First-principles data

SrZnOTe [P63mc] was studied in DFT (LDA), where its hole effective mass (harmonic mean over directions) equals 0.295 m_e.
Within DFT (r2SCAN), SrSnSe2 [R-3m] is found to have a hole effective mass (harmonic mean over directions) of 0.337 m_e, a shear modulus (VRH average) of 27.89 GPa, an aggregate Young's modulus Y (VRH) of 70.20 GPa, a C11 of 81.79 GPa and a C12 of 24.90 GPa.
Within r2SCAN+rVV10+SOC, Rb2ZrClBr5 [I4mm] is found to have a hole effective mass (harmonic mean over directions) of 1.018 m_e.
Within DFT (LDA), Cs2MgSiTe4 [I-42m] is found to have a hole effective mass (harmonic mean over directions) of 0.481 m_e.
LiZrPtIn [F-43m] was studied in AM05, where its hole effective mass (harmonic mean over directions) equals 0.736 m_e, its shear modulus (VRH average) equals 72.25 GPa, its aggregate Young's modulus Y (VRH) equals 183.7 GPa, its C11 equals 192.9 GPa and its C12 equals 104.0 GPa.
Within DFT (LDA), Pb3SSe2 [P-3m1] (remark: doubtful: the gap is so narrow that the bands may be inverted) is found to have a hole effective mass (harmonic mean over directions) of 0.111 m_e.
Within DFT (r2SCAN), ScTeBr [C2/m] is found to have a hole effective mass (harmonic mean over directions) of 0.579 m_e.
Rb3K3OTe2 [Fmm2] was studied in WC, where its hole effective mass (harmonic mean over directions) equals 0.648 m_e.